Simulation summary

DFT-PBE gives a neutral Cu-on-Zn antisite defect (11-fold site) in gamma-brass Cu5Zn8 (26-atom cell) a mean radial displacement of the defect's first coordination shell (positive outward) of -0.026 Å and a maximum change in position of a host atom of 0.077 Å.

PBE+D3(BJ) predicts that Al on the Mo site (next to 6 S) in MoSSe (P-6m2) (1 in 8) has a substitution energy E_sub of 2.8 eV.